α-europium(II) metaborate was studied in r²SCAN, where its formation energy equals -2.87 eV per atom.
K2Ni(OH)6 (R-3, No. 148) was studied in PBE, where its calculated direct gap E_g^dir equals 1.43 eV.
Nb2V2O7F5 (P1) was studied in r²SCAN+rVV10, where its maximum on-site magnetic moment equals 0.68 μ_B, its spontaneous magnetization equals 0.00 T and its min(E_non-FM) − E_FM equals -1.1 meV per magnetic atom.
InTaF6 (Fm-3m, No. 225) was studied in PBE, where its crystal density equals 3.17 g/cm^3 and its cohesive energy E_c equals 5.12 eV per atom.
Within r²SCAN, KNdO2 (R-3m, No. 166) is found to have a crystal density of 5.04 g/cm^3 and an energy relative to competing phases of -122 meV atom⁻¹. In experiments on KNdO2 (R-3m), the density is 5.15 g/cm³ (α-NaFeO2 type, powder, directly measured, not X-ray density).
Within r²SCAN+rVV10, BaIr2Sb2 (I4/mmm, No. 139) is found to have a magnetization M of 0.00 μB per atom.
Zr2CuSb3 (P-4m2, No. 115) was studied in r²SCAN, where its shear modulus G equals 48 GPa and its Young's modulus of elasticity equals 123 GPa.
YRu2P2 (I4/mmm) was studied in r²SCAN, where its shear modulus G equals 107.4 GPa and its Young's modulus of elasticity equals 266 GPa.
Na2NiGe (Cmcm) was studied in r²SCAN, where its magnetization M equals 0.00 μB per atom.
Within r²SCAN, CsRbMgFeF6 (I-4m2, No. 119) is found to have a crystal density of 4.70 g/cm^3, an energy relative to competing phases of 43 meV atom⁻¹ and a cohesive energy E_c of 4.38 eV per atom.
MgAl2Se4 (R-3m) was studied in HSE06, where its calculated direct gap E_g^dir equals 2.09 eV.
Within PBEsol, cubic Laves phase HoAl2 is found to have a volume per atom of 19.5 Å3/atom.